{"compound": "ThSiO4 (thorium(IV) silicate)", "system": "slab cut parallel to the (110) plane, thickness of about 13 Å, with substitution of the outermost O by S", "method": "HSE06 hybrid DFT", "computed band-gap energy [eV]": 3.28}
{"compound": "In2Al8P5Sb4As", "space_group": "Cm, no. 8", "method": "HSE06@PBE", "computed band-gap energy [eV]": 1.15}
{"compound": "CaMnCoP2", "space_group": "I-4m2, no. 119", "system": "(1 0 0) face, film 7.6 angstroms in thickness", "method": "DFT (PBEsol)", "remark": "doubtful", "computed band-gap energy [eV]": 0.00}
{"compound": "SnSi", "space_group": "Pmma, no. 51", "system": "(1 0 0) face, slab thickness 4.3 Å, H-passivated", "method": "DFT (PBE)", "computed band-gap energy [eV]": 0.30}